Simulation summary

According to r2SCAN, WIr2 (Pnma) has a G of 209 GPa and a Young's modulus of elasticity of 527 GPa.
According to PBEsol, In6Hf3Zr6N13 (P2/m) has a ρ of 7.79 g/cm^3, an energy relative to the most stable decomposition products of 48 meV/atom and a N(EF) of 0.14 per eV per atom.
At the r2SCAN level, YIr3B (Pm-3m) shows a ΔEf of -0.69 eV/atom.
According to HSE06 (on a learned potential's structures, which DFT didn't relax again where its forces were small, with any size correction from that potential's own relaxations, and in HSE06's lattice), bixbyite gallium sesquioxide (ion: H, by: interstitial, directions: 3) has a 3D migration barrier of interstitial H (HSE06) of 0.56 eV.
At the PBEsol level, Ti3Mo2GeC4(0001) (P6_3/mmc) shows a surface energy σ of 1.95 J/m^2.
At the r²SCAN+rVV10 level, RbYTi2O6 (P4/mmm) shows a net spin moment of 0.00 μB/atom.
At the r2SCAN level, TaW5Si2(001) (Pmma) shows a r2SCAN-calculated energy of nondissociative adsorption of H2O of -0.21 eV.
According to r²SCANh, Ag47InS24 (P2/m) has a net spin moment of 0.00 μB/atom.
According to r2SCAN, MgZnPtO4(001) (Imma) has a surface energy σ of 1.53 J/m^2.
According to r2SCAN, SrIrZn(112) (Cmcm) has a work function φ of 2.64 eV.
According to r²SCANh, Ge6Si6TeS23 (P1) has a ΔEf of -0.56 eV/atom.
According to r2SCAN, the (110) surface of TaReO6 (Pc) has a surface energy σ of 0.45 J/m^2.
According to r2SCAN, the (010) surface of Ba24IrO(BO2)(BO3)7P7 (Cm) has a surface energy σ of 0.76 J/m^2.
According to r2SCAN, MnNi(100) (P2_1/m) has a work function φ of 4.05 eV.
At the r²SCAN+rVV10 level, Li2Ru4Ga2Al3 (I4/mmm) shows a bulk modulus B0 of 86 GPa.
At the r2SCAN level, magnesium tin nitride (MgSnN2) (P-4m2) shows a high-frequency dielectric constant ε∞ (r2SCAN) of 5.74.
According to LDA, Hf3ZrTi5 (P-62m) has a ρ of 8.77 g/cm^3, an energy relative to the most stable decomposition products of 15 meV/atom and a N(EF) of 0.83 per eV per atom.
According to r2SCAN, CaLu2Hf3N6 (C2/m) has a V/N of 12.4 Å³/atom.
At the r2SCAN level, ThNi5(11-21) (P6/mmm) shows a work function φ of 4.01 eV.
According to r²SCANh, ZnH(OH) (P3m1) has a computed direct band gap of 5.01 eV, a ρ of 3.42 g/cm^3 and an energy relative to the most stable decomposition products of 85 meV/atom.
At the HSE06 level, NaLa(O2)2 (P-1) shows a computed energy gap of 5.28 eV.
At the optB86b-vdW level, CsLiO (Cmce) shows a ΔEf of -1.55 eV/atom.
At the r2SCAN level, the (102) surface of Bi2NiO4 (P4/ncc) (no spin) shows a surface energy σ of 0.68 J/m^2.
According to r2SCAN, Ir8Zn7B2 (I4/mmm) has a ρ of 15.13 g/cm^3, an energy relative to the most stable decomposition products of 102 meV/atom, an atomisation energy per atom of 4.85 eV/atom and a N(EF) of 0.25 per eV per atom.
According to r2SCAN, Co2Be3Si (P4mm) has a ρ of 5.29 g/cm^3, an energy relative to the most stable decomposition products of 83 meV/atom, an atomisation energy per atom of 4.50 eV/atom and a N(EF) of 0.27 per eV per atom.
According to r2SCAN, LiBaSrOsO6 (F-43m) has a V/N of 12.7 Å³/atom.
At the HSE06 level, vanadyl arsenate (VO(AsO4)) (P4/n) shows a computed energy gap of 3.61 eV.
At the r²SCAN+U level, CoVO4(001) (C2/m) (on: anion) shows an energy of adsorption Ead of H bound to an anion of -1.79 eV.
According to r2SCAN, La2SnSe (R-3m) has a G of 27 GPa and a Young's modulus of elasticity of 70 GPa.
At the vdW-DF-cx level, 3R-NbS2 (R3m) shows a sliding barrier ΔE_slide of 1.54 meV/Å^2 and a sliding barrier ΔE_slide (larger value if there are two inequivalent gaps) of 1.54 meV/Å^2.
At the the study of adsorption in HSE06 (starting from r²SCAN's structures) level, the (010) surface of CuNiVO4 (Cmcm) shows an E_ads of CO (HSE06) of -0.52 eV, an E_ads of H2O (HSE06) of -0.71 eV and a CO adsorption energy minus H2O adsorption energy with the HSE06 hybrid functional of 0.19 eV.
At the r2SCAN level, LuPa3N4 (Cmmm) shows a G of 109 GPa and a Young's modulus of elasticity of 281 GPa.